Calculated properties

We ran r2SCAN+rVV10 on Fr$_{2}$NbBr$_{5}$Cl in I4mm, No. 107 and found that its energy separation to the next valence band of the same spin is 1.57 eV.
When maricite NaMnPO$_{4}$ in Pnma, No. 62 is calculated with r2SCAN+U, the energy separation to the next valence band of the same spin is 0.03 eV.